Calculated properties

transition-state theory on optB88-vdW//r2SCAN+rVV10 gives Mo(CO)6 adsorbed on a full inhibitor layer of benzotriazole (bound by benzotriazole → C6H4N3* + ½ H2; 5.0 per nm²) on bare (100) face of TiN (1.78 nm² periodic slab model) (remark: not checked against measurements; with estimated vibrations) a log10 of the rate constant of molecular desorption in s⁻¹ (150 °C) of 11.7 and a log10 of the rate constant of molecular desorption in s⁻¹ (250 °C) of 12.7.